Calculations on monoclinic AgCs5SSe2 (space group Cm) with PBE yield a volume of 46.0 A^3/atom.
With PBE, we obtain for rhombohedral Al4CuRu (space group R-3m) (remark: doubtful: it includes the strain energy of another functional's geometry) an E_form of -0.26 eV per atom.
With PET-OMat-S (machine-learned potential), we obtain for a neutral Se vacancy in a sheet of Al2SeS (36-atom cell, from the pure elements) a defect formation enthalpy ΔHf of 2.87 eV.
Calculations on V_Zr^{0} (site 2 of 4) in triclinic C3Hf4N5Zr4 (space group P1) (32-atom supercell, elemental reference states) with PBE (remark: doubtful: it includes the strain energy of another functional's geometry) yield a defect formation enthalpy ΔHf of 4.35 eV.
Calculations on orthorhombic AsMg3Sb (space group Pmm2) with PBEsol yield an E_form of -0.43 eV per atom.
Calculations on monoclinic ordered Ga0.75Al0.25P0.5As0.5 (space group Cm) with MACE-MPA-0 (machine-learned potential) yield a volume of 22.2 A^3/atom.
Calculations on 3R-MoSSe (space group R3m) with PBE+D3(BJ) yield a volume of 18.3 A^3/atom.
With PET-OMat-S+D3(BJ) (machine-learned potential), we obtain for monoclinic ordered Sc0.5Ga0.5N (space group C2) a volume of 10.5 A^3/atom.
With rev-vdW-DF2, we obtain for a freestanding sheet of hexagonal NbSeTe (space group P63mc) (1 ML) a cleavage energy of 0.41 J m-2.
With r²SCAN+D3(BJ), we obtain for TaNbW2Se3S5 (space group Pm) a mean Se–neighbor distance (3 nearest neighbors) of 2.560 Å and a mean S–neighbor distance (3 nearest neighbors) of 2.437 Å.
With PET-OMat-S (machine-learned potential), we obtain for monoclinic LiPdPt3 (space group P2/m) an E_form of -0.33 eV per atom.
With WC, we obtain for a slab cut parallel to the (110) plane of Mo (thickness ~9 Å, W replacing the outermost Mo atoms) a mean density of states in a window of roughly ±0.2 eV centred on EF of 0.748 states/eV per atom.